Computed values

Li2AlInSe4 (space group I-4) by PBEsol → hole mass (harmonic mean over directions) 0.523 m_e, shear modulus (Hill average) 14.70 GPa, Young's modulus (Hill average) 38.90 GPa, highest zone-centre vibration of the computed cell 362.2 cm⁻¹, energy of mixing from LiInSe2 and LiAlSe2 in the I-42d structure -0.782 meV/atom, Poisson's ratio (Hill average) 0.323
SnGeSi2O8 (space group No. 1) by PBE (remark: doubtful) → hole mass (harmonic mean over directions) 1.997 m_e
GaAl2As2Sb (space group No. 8) by PBE → hole mass (harmonic mean over directions) 0.137 m_e, shear modulus (Hill average) 35.41 GPa, Young's modulus (Hill average) 88.48 GPa, Poisson's ratio (Hill average) 0.249, Vickers hardness (empirical estimate) 5.346 GPa
ScCu3In2O6 (space group No. 12) by r2SCAN+rVV10 (remark: doubtful) → hole mass (harmonic mean over directions) 2.818 m_e
HfZrSn4S8Se4 (space group No. 8) by r2SCAN+D3(BJ) → hole mass (harmonic mean over directions) 0.355 m_e, energy of mixing from HfSn2S4Se2 and ZrSn2S4Se2 in the P3m1 structure 0.027 meV/atom
Co2NiCl5Br (space group No. 8) by vdW-DF2 (remark: doubtful) → hole mass (harmonic mean over directions) 7.468 m_e
AgAlCl4 (silver tetrachloroaluminate) (space group No. 12) by LDA → hole mass (harmonic mean over directions) 2.801 m_e
LaYTa2O8 (space group No. 3) by PBEsol → hole mass (harmonic mean over directions) 2.224 m_e